Computed values

1. Si(100)-(2×1) with two Cl atoms per dimer, one at each end, surface Cl atom (bonded to Si, and to Al of the adsorbate; 0.2 Å below the adsorbate-free surface's top heavy atom) beside intact adsorbed AlHMe2, at a coverage of 0.85/nm²: PBEsol ΔSCF on r2SCAN+rVV10 geometries (remark: its lab check passed, but had no case like this; at best metastable, as a reacted form is lower) Cl 2p3/2 core ionization energy (relative to the vacuum level of the surface with no adsorbate, calibrated using one experimental peak) 205.01 eV